Simulation summary

PBEsol predicts that Ti2Ni7 (space group Fmmm) has a formation energy of -0.3 eV/atom.